Simulation summary

When Tl₄Pa₅O₁₅ [P4/mmm] is calculated with r²SCAN, the formation energy is -2.96 eV per atom.
When TiAl2Si [Pmma] is calculated with r²SCAN, the shear modulus is 64 GPa and the Young's modulus is 162 GPa.
When NaSr4GeSe4 [P-4] is calculated with r²SCANh, the theoretical band gap is 1.40 eV.
We ran r²SCAN on MgTiO₂ [P-6m2] and found that its volume is 9.5 Å³ per atom.